Simulation summary

compound & symmetry & system & method & remark & result \\
\hline
rhombohedral cadmium selenide & R3m & uniaxial strain ε = -2% along [1-100] & Stillinger-Weber (force field) & - & total energy per atom referenced to zero strain 2.872 meV/atom; σ (uniaxial, tension positive) -1.655 GPa \\
tetragonal silver gallium telluride & I-42d & uniaxial strain ε = -2.25% along [110] & MACE-MPA-0 (machine-learned potential) & - & total energy per atom referenced to zero strain 2.036 meV/atom; σ (uniaxial, tension positive) -0.914 GPa \\
half-Heusler YPdSb & F-43m & -3.6% biaxial strain in the (001) plane & r²SCAN & - & total energy per atom referenced to zero strain 33.79 meV/atom; mean biaxial stress (tension positive) -6.584 GPa \\
wurtzite magnesium selenide & P63mc & (10-10) plane strained biaxially by +2.4% & r²SCAN & - & total energy per atom referenced to zero strain 6.827 meV/atom; mean biaxial stress (tension positive) 1.756 GPa \\
TiSnS4 & P3m1 & -1% biaxial strain in the (0001) plane & r²SCAN+rVV10 & - & total energy per atom referenced to zero strain 2.369 meV/atom; mean biaxial stress (tension positive) -1.800 GPa \\
orthorhombic silicon carbide & Imm2 & (100) plane strained biaxially by +0.8% & PET-OMat-S (machine-learned potential) & - & total energy per atom referenced to zero strain 2.104 meV/atom; mean biaxial stress (tension positive) 3.869 GPa \\
ScInS2 & R3m & -1.2% biaxial strain in the (0001) plane & SG4 & - & total energy per atom referenced to zero strain 2.265 meV/atom; mean biaxial stress (tension positive) -1.362 GPa \\
trigonal Hg4SiGe3Te4 & P3m1 & (0001) in-plane biaxial strain of -2.25%, no out-of-plane cell relaxation & LDA & doubtful & total energy per atom referenced to zero strain 8.810 meV/atom \\
trigonal ScAl5N6 & P3m1 & (0001) plane strained biaxially by -1.5% & PET-OMAD-S (machine-learned potential) & - & total energy per atom referenced to zero strain 5.941 meV/atom; mean biaxial stress (tension positive) -5.866 GPa \\
CsRbHCl & R3m & -0.8% biaxial strain in the (0001) plane & PET-OMat-S (machine-learned potential) & - & total energy per atom referenced to zero strain 0.263 meV/atom; mean biaxial stress (tension positive) -0.153 GPa \\
rhombohedral Ga5N3As2 & R3m & (10-10) plane strained biaxially by -2% & GGA-PBEsol & - & total energy per atom referenced to zero strain 8.652 meV/atom; mean biaxial stress (tension positive) -4.740 GPa \\
In2GaTe3 & P-3m1 & +2% biaxial strain in the (0001) plane, other dimensions held & PET-MAD-S 1.6 (machine-learned potential) & - & total energy per atom referenced to zero strain 5.835 meV/atom; mean biaxial stress (tension positive) 1.567 GPa \\
trigonal ScGaAl2N4 & P3m1 & uniaxial strain ε = +0.5% along [0001] & r²SCAN+D3(BJ)-ATM & - & total energy per atom referenced to zero strain 0.240 meV/atom; σ (uniaxial, tension positive) 1.342 GPa \\
rhombohedral B2PSb & R3m & uniaxial strain ε = +1% along [0001] & LDA & - & total energy per atom referenced to zero strain 1.389 meV/atom; σ (uniaxial, tension positive) 3.030 GPa \\
titanium mononitride & - & +3.6% [001]/[110] shear strain & GFN1-xTB (tight binding) & - & total energy per atom referenced to zero strain 3.822 meV/atom; shear stress σ_s 3.654 GPa \\
Ga3AlPAs3 & R3m & +2.4% biaxial strain in the (11-20) plane & PET-OMAD-S (machine-learned potential) & - & total energy per atom referenced to zero strain 11.01 meV/atom; mean biaxial stress (tension positive) 3.259 GPa \\